formula  symmetry  case  method  result
Ca3Cu2O4Cl2  I4/mmm  uniaxially strained by +1.2% along [001]  PBE  volume 15.2 Å³ per atom
calcite-type zinc carbonate  -  -  HSE06@PBE  calculated band gap 5.84 eV